Calculated properties

Task: estimate the DFT-HSE06 result for a Fe interstitial in wurtzite gallium(III) nitride (charge +2, spin 2, about Cs symmetry, nucleus: Ga with 4 N at 1.89 to 2.06 Å and 1 Fe at 2.52 Å, 2.52 Å from the atom with the most spin, mean of 2 alike).
Answer: spin-up minus spin-down electron count in the atom's Voronoi cell -0.002 electrons, local s-channel spin population (PAW-sphere projection) -0.003 electrons, Np↑ − Np↓ in the atom's PAW sphere -0.007 electrons and integrated d spin density inside the atomic PAW sphere 0.007 electrons

Q: What does ωB97M-V//ωB97X-D3(BJ) give for the gas-phase reaction SiBr3I⁻ → SiBr3 + I⁻ (remark: not checked against measurements)?
A: The dissociation energy at 0 K is 1.46 eV.

Task: estimate the HSE06+rVV10 on r²SCAN+rVV10 geometries result for isolated Mn atom on substrate-free 1T-PtS2 single layer with a cross-layer S vacancy pair on nearest-neighbour top and bottom sites (remark: the same calculation in r2SCAN+rVV10 missed its lab check; the empty opening is metastable; a lower state that displaces an atom of the sheet isn't counted).
Answer: E_bind at the most favourable binding site, free-atom reference, positive when bound 3.78 eV and energy relative to an adatom on the pristine sheet at its deepest site -1.44 eV

Task: estimate the r²SCAN+rVV10 result for a shorted metal-ferroelectric-metal structure of Pca2_1 Hf0.5Zr0.5O2(001) with W(110) as top and bottom electrodes (8 cation planes thick, ordered alloy, bcc W strained to fit the film, abrupt single-domain model, polarization counted from cubic fluorite, with Al in place of all the outermost cations and 1/2 O removed for each outermost cation at its top interface, polarized away from the top interface, at the interface that the polarization points away from) (remark: not checked against measurements; the film reconstructed here).
Answer: distance between the film's outermost cation plane and the first electrode plane 2.72 Å, out-of-plane buckling of the electrode's atomic layer adjacent to the film 0.39 Å, net charge of the nearer electrode half by Bader partitioning, normalised to interface area 2.11 e/nm², average Bader charge of the film's outermost O atoms -1.31 e and Δz_max of the film's O beyond its outermost cations 1.53 Å